{"formula": "ordered Bi2Te1.5Se1.5", "sg": "Cm, No. 8", "xc": "r²SCAN+rVV10", "elastic constant C11 [GPa]": 32.4, "elastic constant C12 [GPa]": 15.8, "elastic constant C13 [GPa]": 19.8, "elastic constant C22 [GPa]": 77.9, "elastic constant C23 [GPa]": 22.6, "elastic constant C33 [GPa]": 72.0}